DFT results

* BaNi2Zn in Pmma: DFT-r2SCAN field gradient Vzz (Ba) -1.84 ×10²¹ V/m², field gradient's asymmetry (Ba) 0.86, quadrupole coupling size (Ba) 10.5 MHz, highest NQR line (Ba) 5.88 MHz, field gradient Vzz (Zn) -6.08 ×10²¹ V/m², field gradient's asymmetry (Zn) 0.77
* Sr6Bi2AsP in P21/c: r2SCAN+rVV10 field gradient Vzz (Bi) -11.7 ×10²¹ V/m², field gradient's asymmetry (Bi) 0.21, quadrupole coupling size (Bi) 120 MHz, highest NQR line (Bi) 19.9 MHz, field gradient Vzz (As) 3.85 ×10²¹ V/m², field gradient's asymmetry (As) 0.89
* LaIn3Se6 in P21/m: r2SCAN+rVV10 field gradient Vzz (La) 5.02 ×10²¹ V/m², field gradient's asymmetry (La) 0.34, quadrupole coupling size (La) 25.0 MHz, highest NQR line (La) 5.30 MHz
* LaBa5S6 in C2/m, #12: r2SCAN+rVV10 field gradient Vzz (La) 0.34 ×10²¹ V/m², field gradient's asymmetry (La) 0.78, quadrupole coupling size (La) 1.68 MHz, highest NQR line (La) 0.336 MHz
* Ga2Ni4Y2La in C2/m, #12: DFT-r2SCAN field gradient Vzz (La) -8.87 ×10²¹ V/m², field gradient's asymmetry (La) 0.31, quadrupole coupling size (La) 44.2 MHz, highest NQR line (La) 9.38 MHz, field gradient Vzz (Y) 5.07 ×10²¹ V/m², field gradient's asymmetry (Y) 0.55
* BiAsO4 in I41/a: DFT-r2SCAN field gradient Vzz (Bi) 7.26 ×10²¹ V/m², field gradient's asymmetry (Bi) 0.00, quadrupole coupling size (Bi) 74.1 MHz, highest NQR line (Bi) 12.3 MHz, field gradient Vzz (As) 3.85 ×10²¹ V/m², field gradient's asymmetry (As) 0.00
* Tc2MnRbO8 in P-3, #147: DFT-r2SCAN field gradient Vzz (Rb) -2.80 ×10²¹ V/m², field gradient's asymmetry (Rb) 0.00, quadrupole coupling size (Rb) 9.02 MHz, highest NQR line (Rb) 4.51 MHz, field gradient Vzz (Mn) -0.32 ×10²¹ V/m², field gradient's asymmetry (Mn) 0.00
* Al4Ni15Nb in P4/mmm, #123: DFT-r2SCAN field gradient Vzz (Nb) 1.35 ×10²¹ V/m², field gradient's asymmetry (Nb) 0.00, quadrupole coupling size (Nb) 10.5 MHz, highest NQR line (Nb) 1.74 MHz
* LiCoSe2 in P-3m1: DFT-r2SCAN field gradient Vzz (Li) -0.033 ×10²¹ V/m², field gradient's asymmetry (Li) 0.00, quadrupole coupling size (Li) 0.032 MHz, highest NQR line (Li) 0.016 MHz, field gradient Vzz (Co) 1.80 ×10²¹ V/m², field gradient's asymmetry (Co) 0.00
* ScAg6F12 in R-3, #148: DFT-r2SCAN field gradient Vzz (Ag) 5.77 ×10²¹ V/m², field gradient's asymmetry (Ag) 0.56, field gradient Vzz (Sc) 1.37 ×10²¹ V/m², field gradient's asymmetry (Sc) 0.00, quadrupole coupling size (Sc) 7.30 MHz, highest NQR line (Sc) 1.56 MHz
* Cs3Au3As2 in R-3m: r2SCAN+rVV10 field gradient Vzz (As) -1.47 ×10²¹ V/m², field gradient's asymmetry (As) 0.00, quadrupole coupling size (As) 11.0 MHz, highest NQR line (As) 5.52 MHz
* CrPS3 in Pnma, #62: r2SCAN+rVV10 field gradient Vzz (Cr) 0.61 ×10²¹ V/m², field gradient's asymmetry (Cr) 0.13, quadrupole coupling size (Cr) 2.23 MHz, highest NQR line (Cr) 1.12 MHz, field gradient Vzz (P) -11.0 ×10²¹ V/m², field gradient's asymmetry (P) 0.12
* RuMnBaAs2 in I-4m2, #119: DFT-r2SCAN field gradient Vzz (Ba) -8.33 ×10²¹ V/m², field gradient's asymmetry (Ba) 0.00, quadrupole coupling size (Ba) 47.5 MHz, highest NQR line (Ba) 23.8 MHz, field gradient Vzz (Mn) 3.77 ×10²¹ V/m², field gradient's asymmetry (Mn) 0.00
* C22H18N4O2S2 in P-1, #2: r2SCAN+rVV10 field gradient Vzz (O) -15.3 ×10²¹ V/m², field gradient's asymmetry (O) 0.12, quadrupole coupling size (O) 9.44 MHz, highest NQR line (O) 2.82 MHz, field gradient Vzz (S) 20.4 ×10²¹ V/m², field gradient's asymmetry (S) 0.84
* GeAt2 in R-3m, #166: r2SCAN+rVV10 field gradient Vzz (Ge) 0.109 ×10²¹ V/m², field gradient's asymmetry (Ge) 0.00, quadrupole coupling size (Ge) 0.515 MHz, highest NQR line (Ge) 0.086 MHz, field gradient Vzz (At) 8.11 ×10²¹ V/m², field gradient's asymmetry (At) 0.00
* Y3ScC2Te2 in P3m1: DFT-r2SCAN field gradient Vzz (Sc) 0.47 ×10²¹ V/m², field gradient's asymmetry (Sc) 0.00, quadrupole coupling size (Sc) 2.51 MHz, highest NQR line (Sc) 0.539 MHz
* Ga5CuTi4 in P4/m, #83: DFT-r2SCAN field gradient Vzz (Ti) 3.16 ×10²¹ V/m², field gradient's asymmetry (Ti) 0.97, quadrupole coupling size (Ti) 18.9 MHz, highest NQR line (Ti) 3.64 MHz, field gradient Vzz (Cu) 1.89 ×10²¹ V/m², field gradient's asymmetry (Cu) 0.00
* Ca2AgZn4Al3 in P-4m2: DFT-r2SCAN field gradient Vzz (Ca) 1.07 ×10²¹ V/m², field gradient's asymmetry (Ca) 0.25, quadrupole coupling size (Ca) 1.06 MHz, highest NQR line (Ca) 0.225 MHz, field gradient Vzz (Ag) 0.75 ×10²¹ V/m², field gradient's asymmetry (Ag) 0.00
* KSc3Cr2O8(OH)6 in R-3m: DFT-r2SCAN field gradient Vzz (K) -1.23 ×10²¹ V/m², field gradient's asymmetry (K) 0.00, quadrupole coupling size (K) 1.80 MHz, highest NQR line (K) 0.900 MHz, field gradient Vzz (Sc) 3.40 ×10²¹ V/m², field gradient's asymmetry (Sc) 0.24
* C16H24AgKN4O12 in I4/m, #87: r2SCAN+rVV10 field gradient Vzz (N) -4.16 ×10²¹ V/m², field gradient's asymmetry (N) 0.21, quadrupole coupling size (N) 2.05 MHz, highest NQR line (N) 1.65 MHz
* Mo2MgO5 in Cmcm, #63: r2SCAN+U field gradient Vzz (Mg) 0.70 ×10²¹ V/m², field gradient's asymmetry (Mg) 0.78, quadrupole coupling size (Mg) 3.35 MHz, highest NQR line (Mg) 0.917 MHz, field gradient Vzz (Mo) -13.7 ×10²¹ V/m², field gradient's asymmetry (Mo) 0.21
* PuGeF6 in R-3m, #166: r2SCAN+U field gradient Vzz (Ge) -0.117 ×10²¹ V/m², field gradient's asymmetry (Ge) 0.00, quadrupole coupling size (Ge) 0.553 MHz, highest NQR line (Ge) 0.092 MHz, field gradient Vzz (F) 8.00 ×10²¹ V/m², field gradient's asymmetry (F) 0.04
* CrAg2Te4 in Imma, #74: r2SCAN+rVV10 field gradient Vzz (Cr) -0.76 ×10²¹ V/m², field gradient's asymmetry (Cr) 0.17, quadrupole coupling size (Cr) 2.74 MHz, highest NQR line (Cr) 1.38 MHz
* CaMg2Au6 in Immm: DFT-r2SCAN field gradient Vzz (Ca) -1.37 ×10²¹ V/m², field gradient's asymmetry (Ca) 0.39, quadrupole coupling size (Ca) 1.35 MHz, highest NQR line (Ca) 0.285 MHz, field gradient Vzz (Mg) 0.58 ×10²¹ V/m², field gradient's asymmetry (Mg) 0.51